Computed values

compound, space group, system, theory, remark, defect formation energy [eV]
Cd6S5Se, "C2, no. 5", "V(S)[0] (site 2 of 3), 36 atoms per supercell, pure elements as reference", MACE-MPA-0 (machine-learned potential), -, 2.55
InIr2O6, "P-31m, no. 162", "V(O)[0], 27 atoms per supercell, pure elements as reference", mBEEF, doubtful: it includes the strain energy of another functional's geometry, 3.06
F6Mg2Pb, "P-31m, no. 162", "V(F)[0], 27 atoms per supercell, pure elements as reference", r²SCAN, -, 6.24
AuFe2Pd5, "Pbam, no. 55", "Pd(Au)[0], 32 atoms per supercell, pure elements as reference", r²SCAN, -, -0.11
Pt3S3Se2Te, "P3m1, no. 156", "F(i)[0], 36 atoms per supercell, pure elements as reference", r2SCAN+rVV10, -, -1.51
AgCl6Na2Sb, "R3, no. 146", "V(Na)[0] (site 1 of 2), 40 atoms per supercell, pure elements as reference", mBEEF, doubtful: it includes the strain energy of another functional's geometry, 4.00
Cu8In3Sn, "P3m1, no. 156", "V(Cu)[0] (site 3 of 4), 36 atoms per supercell, pure elements as reference", r²SCAN, -, 0.69
Ir3Ru3W2, "P-6m2, no. 187", "V(Ir)[0], 24 atoms per supercell, pure elements as reference", r2SCAN+SOC, doubtful: it includes the strain energy of another functional's geometry, 3.65
Pt4Se10Ti, "P-3m1, no. 164", "Pt(i)[0], 45 atoms per supercell, pure elements as reference", TM, doubtful: it includes the strain energy of another functional's geometry, 0.88
ordered ZnS0.25Se0.75, "I-42m, no. 121", "V(Se)[0] (site 2 of 2), 32 atoms per supercell, pure elements as reference", HSE, doubtful: it includes the strain energy of another functional's geometry, 3.62
BiLuO6Sr2, "C2/m, no. 12", "Lu(Sr)[0], 30 atoms per supercell, pure elements as reference", GGA-PBEsol, -, -1.09
AlN4ScY2, "I-4, no. 82", "Sc(Al)[0], 40 atoms per supercell, pure elements as reference", HSE, doubtful: it includes the strain energy of another functional's geometry, -1.16
AsIn7PSb5, "P1, no. 1", "As(Sb)[0] (site 3 of 5), 28 atoms per supercell, pure elements as reference", PET-OMat-S (machine-learned potential), -, -0.20
AsCuGeTe, "R3m, no. 160", "V(Ge)[0], 28 atoms per supercell, pure elements as reference", r2SCAN-L, doubtful: it includes the strain energy of another functional's geometry, 0.73
Al2In6N5P3, "Cm, no. 8", "V(In)[0] (site 6 of 6), 32 atoms per supercell, pure elements as reference", MACE-MPA-0 (machine-learned potential), -, 3.01
InGa3Se2S2, P-3m1, "neutral Ga vacancy (next to 1 In and 3 S), 48-atom cell, from the pure elements", r2SCAN+rVV10, doubtful: it includes the strain energy of another functional's geometry, 2.69
N4NbTa2V, "Pmm2, no. 25", "Vac(Nb)[0], 32 atoms per supercell, pure elements as reference", r2SCAN-L, doubtful: it includes the strain energy of another functional's geometry, 3.89
MoNi7, "P-6m2, no. 187", "V(Ni)[0] (site 3 of 3), 24-atom host supercell, Mo-rich regime", r²SCAN, -, 1.70
Ga3Al5As8, Cm, "neutral As vacancy (site 6 of 6), 32-atom cell, from the pure elements", r2SCAN+rVV10, doubtful: it includes the strain energy of another functional's geometry, 4.35
InAl3P3As, Pmm2, "neutral P-on-As antisite, 64-atom cell, from the pure elements", optB88-vdW, doubtful: it includes the strain energy of another functional's geometry, -0.34
CdS2Te2Zn3, "Pm, no. 6", "Te(Cd)[0], 32 atoms per supercell, pure elements as reference", PET-OMAD-S (machine-learned potential), -, 2.33
AlN6Sc3Y2, "C2, no. 5", "V(Al)[0], 48 atoms per supercell, pure elements as reference", r2SCAN+D3(BJ), -, 7.29
Mg8Pd2Sn3, Cmmm, "neutral Mg vacancy (9-fold site), 26-atom cell, from the pure elements", HSE, doubtful: it includes the strain energy of another functional's geometry, 0.74
Ir6NbW, "P-6m2, no. 187", "H(i)[0], 24 atoms per supercell, pure elements as reference", r²SCAN, -, 0.88
C7Hf3Nb3Ta, "Cm, no. 8", "V(Hf)[0] (site 3 of 3), 42 atoms per supercell, pure elements as reference", OFR2, doubtful: it includes the strain energy of another functional's geometry, 6.48
Sr14CaMg, P4/mmm, "neutral Ca-on-Sr antisite (site 3 of 5), 32-atom cell, from the pure elements", HSE, doubtful: it includes the strain energy of another functional's geometry, 0.00
Ge2HfO8Zr, "Pm, no. 6", "Ge(Hf)[0], 48 atoms per supercell, pure elements as reference", HSE, doubtful: two programs disagree under PBEsol, 5.98
Rb2ZnAsH, P21/m, "neutral Rb vacancy (17-fold site), 30-atom cell, from the pure elements", GGA-PBEsol, -, 2.11
N2SSbTi4, "P-6m2, no. 187", "C(i)[0], 32 atoms per supercell, pure elements as reference", r2SCAN+SOC, -, 3.48
Hf2SSe7Ta2, "P3m1, no. 156", "Ta(i)[0], 36 atoms per supercell, pure elements as reference", optB86b-vdW, doubtful: it includes the strain energy of another functional's geometry, 0.80
Ge2Si, "P-3m1, no. 164", "V(Ge)[0] (next to 3 Ge and 1 Si), 24-atom host supercell, Ge-rich regime", MACE-MPA-0 (machine-learned potential), -, 2.01
ordered In0.25Ga0.75Se, -, "V(Se)[0] (site 2 of 4) in a sheet, 32 atoms per supercell, pure elements as reference", GGA-PBEsol, -, 2.81